We ran DFT-HSE06 on a sheet of HfMoSn2Se8 [C2/m] (2 layers) (remark: not the ground state) and found that its magnetization M is 0.16 Bohr magnetons per atom.

When BaCaRuAlO6 [F-43m] is calculated with DFT (LDA) (remark: not the ground state), the magnetization M is 0.15 Bohr magnetons per atom.